Computed values

Compound & Space group & System & Functional & Result \\
\hline
NiCuAl(010) & Cmcm, no. 63 & 17.6 Å thin film & r²SCAN & nearest-neighbor distance averaged over all atoms 2.461 angstrom; distance between the top and bottom atomic planes of the slab 15.90 angstrom; shortest nearest-neighbor distance 2.446 angstrom \\
ordered MgSe0.5Te0.5(11-20) & R-3m, no. 166 & 6.0 Å thin film & HSE & nearest-neighbor distance averaged over all atoms 2.740 angstrom; distance between the top and bottom atomic planes of the slab 4.318 angstrom; shortest nearest-neighbor distance 2.655 angstrom \\
Hf2Ta3(001) & C2/m, no. 12 & 8.7 Å thin film & r²SCAN & nearest-neighbor distance averaged over all atoms 2.753 angstrom; distance between the top and bottom atomic planes of the slab 8.008 angstrom; shortest nearest-neighbor distance 2.654 angstrom \\
BaZn & P63/mmc & (11-20) surface, 11.5 Å film & r²SCAN & nearest-neighbor distance averaged over all atoms 2.997 angstrom; distance between the top and bottom atomic planes of the slab 9.407 angstrom; shortest nearest-neighbor distance 2.581 angstrom \\
Nb4Ni & Fmmm & (010) surface, 8.6 Å film & r²SCAN & nearest-neighbor distance averaged over all atoms 2.638 angstrom; distance between the top and bottom atomic planes of the slab 6.495 angstrom; shortest nearest-neighbor distance 2.508 angstrom \\
YAu2Ga2(100) & I4/mmm, no. 139 & 6.0 Å thin film & r²SCAN & nearest-neighbor distance averaged over all atoms 2.678 angstrom; distance between the top and bottom atomic planes of the slab 4.242 angstrom; shortest nearest-neighbor distance 2.557 angstrom \\
Ta4Rh5 & I4/mmm & (100) surface, 4.2 Å film & r²SCAN & nearest-neighbor distance averaged over all atoms 2.518 angstrom; distance between the top and bottom atomic planes of the slab 3.083 angstrom; shortest nearest-neighbor distance 2.464 angstrom \\
SrCuZnGe2 & P4/nmm & (100) surface, 4.3 Å film & r²SCAN & nearest-neighbor distance averaged over all atoms 2.591 angstrom; distance between the top and bottom atomic planes of the slab 2.718 angstrom; shortest nearest-neighbor distance 2.420 angstrom \\
Cu2Sn3(0001) & P6_3/mmc, no. 194 & 12.6 Å thin film & r²SCAN & nearest-neighbor distance averaged over all atoms 2.635 angstrom; distance between the top and bottom atomic planes of the slab 10.87 angstrom; shortest nearest-neighbor distance 2.528 angstrom \\
CsRh2As2 & I4/mmm & (101) surface, 7.7 Å film & r²SCAN & nearest-neighbor distance averaged over all atoms 2.646 angstrom; distance between the top and bottom atomic planes of the slab 6.664 angstrom; shortest nearest-neighbor distance 2.331 angstrom \\
Fe3Pt(0001) & P6_3/mmc, no. 194 & 6.4 Å thin film & GGA-PBEsol & nearest-neighbor distance averaged over all atoms 2.556 angstrom; distance between the top and bottom atomic planes of the slab 4.293 angstrom; shortest nearest-neighbor distance 2.461 angstrom \\
Cd3HgS2Te2(11-20) & P3m1, no. 156 & 10.9 Å thin film & HSE & nearest-neighbor distance averaged over all atoms 2.586 angstrom; distance between the top and bottom atomic planes of the slab 9.677 angstrom; shortest nearest-neighbor distance 2.447 angstrom \\
Hf4AlP(101) & P4/mcc, no. 124 & 4.1 Å thin film & r²SCAN & nearest-neighbor distance averaged over all atoms 2.696 angstrom; distance between the top and bottom atomic planes of the slab 2.619 angstrom; shortest nearest-neighbor distance 2.633 angstrom \\
Nb4Mo(110) & I4/m, no. 87 & 15.4 Å thin film & r²SCAN & nearest-neighbor distance averaged over all atoms 2.736 angstrom; distance between the top and bottom atomic planes of the slab 14.03 angstrom; shortest nearest-neighbor distance 2.581 angstrom \\
Ge3Si2C & P3m1 & (11-20) surface, 5.6 Å film & GGA-PBEsol & nearest-neighbor distance averaged over all atoms 2.150 angstrom; distance between the top and bottom atomic planes of the slab 4.697 angstrom; shortest nearest-neighbor distance 1.519 angstrom \\
BaCa3Pd & - & (10-10) slab, roughly 14 angstroms thick, using the ordered phase's crystallographic axes, outermost barium atoms replaced by strontium & GGA-PBEsol & nearest-neighbor distance averaged over all atoms 3.062 angstrom; thickness between the outermost atoms 11.61 angstrom; distance from a substituent to the closest unsubstituted atom of the slab 3.983 angstrom \\
Ta2Mo3S5Se5 & Cm, no. 8 & ultrathin sheet, 1-layer & r²SCAN+D3(BJ) & nearest-neighbor distance averaged over all atoms 2.468 angstrom; thickness between the outermost atoms 3.429 angstrom; unit-cell parameter a 3.316 angstrom; unit-cell parameter b 28.67 angstrom \\
Sb4SeTe5 & Imm2 & (100) surface, 8.7 Å film & GGA-PBEsol & nearest-neighbor distance averaged over all atoms 2.808 angstrom; distance between the top and bottom atomic planes of the slab 7.553 angstrom; shortest nearest-neighbor distance 2.585 angstrom \\
NiIn3(100) & P4_2/mnm, no. 136 & 16.9 Å thin film & GGA-PBEsol & nearest-neighbor distance averaged over all atoms 2.608 angstrom; distance between the top and bottom atomic planes of the slab 15.53 angstrom; shortest nearest-neighbor distance 2.486 angstrom \\
Mg2Cd2S3Se(010) & Cm, no. 8 & 10.3 Å thin film & HSE & nearest-neighbor distance averaged over all atoms 2.458 angstrom; distance between the top and bottom atomic planes of the slab 8.956 angstrom; shortest nearest-neighbor distance 2.359 angstrom \\
NbW3Mo6(010) & P2_1/m, no. 11 & 8.9 Å thin film & r²SCAN & nearest-neighbor distance averaged over all atoms 2.663 angstrom; distance between the top and bottom atomic planes of the slab 6.779 angstrom; shortest nearest-neighbor distance 2.620 angstrom \\
ordered Ta0.8Nb0.2(001) & I4/m, no. 87 & 8.2 Å thin film & r²SCAN & nearest-neighbor distance averaged over all atoms 2.748 angstrom; distance between the top and bottom atomic planes of the slab 6.327 angstrom; shortest nearest-neighbor distance 2.707 angstrom \\
In3SbTe2(10-10) & P-3m1, no. 164 & 7.5 Å thin film & r²SCAN & nearest-neighbor distance averaged over all atoms 2.891 angstrom; distance between the top and bottom atomic planes of the slab 7.181 angstrom; shortest nearest-neighbor distance 2.798 angstrom \\
IrF4(100) & Fdd2, no. 43 & 14.0 Å thin film & GGA-PBEsol & nearest-neighbor distance averaged over all atoms 1.886 angstrom; distance between the top and bottom atomic planes of the slab 15.24 angstrom; shortest nearest-neighbor distance 1.833 angstrom \\
ZrTiTe3(100) & P2_1/m, no. 11 & 13.5 Å thin film & r²SCAN & nearest-neighbor distance averaged over all atoms 2.780 angstrom; distance between the top and bottom atomic planes of the slab 13.99 angstrom; shortest nearest-neighbor distance 2.659 angstrom \\
Zr6GeBi2(10-10) & P-62m, no. 189 & 19.8 Å thin film & r²SCAN & nearest-neighbor distance averaged over all atoms 2.857 angstrom; distance between the top and bottom atomic planes of the slab 17.96 angstrom; shortest nearest-neighbor distance 2.717 angstrom \\
Ta4Ga2C(100) & Pbam, no. 55 & 3.6 Å thin film & r²SCAN & nearest-neighbor distance averaged over all atoms 2.221 angstrom; distance between the top and bottom atomic planes of the slab 2.473 angstrom; shortest nearest-neighbor distance 2.094 angstrom \\
Ge2SbTe4(110) & C2/m, no. 12 & 11.6 Å thin film & r²SCAN & nearest-neighbor distance averaged over all atoms 2.758 angstrom; distance between the top and bottom atomic planes of the slab 11.16 angstrom; shortest nearest-neighbor distance 2.634 angstrom \\
La2ScAg(110) & P4mm, no. 99 & 10.0 Å thin film & r²SCAN & nearest-neighbor distance averaged over all atoms 3.037 angstrom; distance between the top and bottom atomic planes of the slab 7.876 angstrom; shortest nearest-neighbor distance 2.766 angstrom \\
TiPSe & Immm & (100) surface, 10.0 Å film & r²SCAN & nearest-neighbor distance averaged over all atoms 2.430 angstrom; distance between the top and bottom atomic planes of the slab 9.504 angstrom; shortest nearest-neighbor distance 2.089 angstrom \\
Ta5Cu(110) & C2/m, no. 12 & 9.6 Å thin film & r²SCAN & nearest-neighbor distance averaged over all atoms 2.692 angstrom; distance between the top and bottom atomic planes of the slab 8.104 angstrom; shortest nearest-neighbor distance 2.631 angstrom \\
ordered Sr3In0.5Al0.5(100) & I4/mmm, no. 139 & 11.4 Å thin film & r²SCAN & nearest-neighbor distance averaged over all atoms 3.567 angstrom; distance between the top and bottom atomic planes of the slab 8.892 angstrom; shortest nearest-neighbor distance 3.346 angstrom \\